| compound | symmetry | case | theory | remark | result |
|---|---|---|---|---|---|
| P at the S position paired with a vacancy of S across the layer in a free-standing 2H-MoS$_2$ monolayer | - | - | hybrid DFT (HSE06) | such values missed their lab check | (+/0) defect level above the top of the valence band 0.21 eV; (+/0) defect level below the bottom of the conduction band 2.02 eV; Fermi-level position of the +1/0 charge-state transition, with the vacuum level as zero -6.17 eV; (0/-) defect level above the top of the valence band 1.15 eV; (0/-) defect level below the bottom of the conduction band 1.07 eV; Fermi-level position of the 0/-1 charge-state transition, with the vacuum level as zero -5.22 eV |
| an α-In2Se3-type monolayer of Ga2Se3 at the transition state of uniform reversal with its dipole like the polar form's | - | the polar form is taken with its fourfold metal below and sixfold above, in an applied vertical field D/ε0, positive upward, atoms held fixed | r2SCAN+rVV10 | not checked against measurements | energy relative to the polar phase under an electric field of 2 V/nm 32.24 meV per 5-atom cell |
| gas-phase reaction Mo(NEt2)5 → Mo(NHEt)(NEt2)4 + C2H4 | - | - | transition-state theory on PBE0-D3(BJ) | not checked against measurements | base-10 logarithm of the high-pressure limiting rate constant (in s⁻¹) at 200 °C -15.1; base-10 logarithm of the high-pressure limiting rate constant (in s⁻¹) at 300 °C -10.1; base-10 logarithm of the high-pressure limiting rate constant (in s⁻¹) at 400 °C -6.6 |
| Ga$_3$Hf$_2$ | #43 | r²SCAN meta-GGA geometry, axes labelled b, a, c from longest to shortest | HSE06 + Boltzmann transport with a constant mean free path | not checked against measurements | orbital contribution to the transverse MR ratio (3-axis avg., B·λ = 100 T·nm) 1.3 %; orbital contribution to the transverse MR ratio (3-axis avg., B·λ = 1000 T·nm) 36 %; orbital LMR at B × MFP = 100 T nm (mean of three axes) 0.49 %; orbital LMR at B × MFP = 1000 T nm (mean of three axes) 14 % |
| wurtzite Al$_{0.67}$Sc$_{0.33}$N alloyed with Mg and Hf at 2.08% and 2.08% of the cation sites, respectively | - | zero external stress, random alloy modelled by one Al$_{30}$Sc$_{16}$HfMgN$_{48}$ SQS, no domain walls | DFT (LDA) | the same calculation in r2SCAN+rVV10 missed its lab check | piezoelectric charge coefficient (d33) 39.6 pm/V; piezoelectric charge coefficient (d31) -13.9 pm/V; piezoelectric charge coefficient (d15) -2.4 pm/V; d33,f piezo coefficient of a clamped thin film (c-axis direction) 17.11 pm/V |
| HfCp(NMe2)3 adsorbed on Si0.5Ge0.5(100)-(2×1), with one H on each dimer atom | - | coverage 0.82 × 10¹⁴ cm⁻², molecular state | rev-vdW-DF2//r2SCAN+rVV10 | not checked against measurements; one random arrangement of the alloy | adsorption energy E$_{ads}$ (negative = exothermic) -0.62 eV |
| Al3Zr | I4/mmm | off-center F on Al's site, the 4c Al site, D023 structure | DFT-PBEsol | not checked against measurements | defect formation energy relative to the lowest-energy F site at the Al-rich limit where a native defect becomes spontaneous 2.42 eV; defect formation energy relative to the lowest-energy F site at the Zr-rich limit where a native defect becomes spontaneous 0.34 eV; relative formation energy of F (most stable site = 0) at chemical potentials midway between the two limits 0.77 eV |
| InGaZnO$_4$ (amorphous, low density, 5.53 g/cm³) | - | O atom (bonded to 4 In at 2.07 to 2.32 Å), melt-quench model no. 3, without defects | DFT (r2SCAN) | such values missed their lab check; a learned potential made the glass; the sign means little, as η is near 1 | C_Q (e²qQ/h) of ¹⁷O 2.40 MHz; asymmetry parameter η of the electric field gradient tensor 0.96 |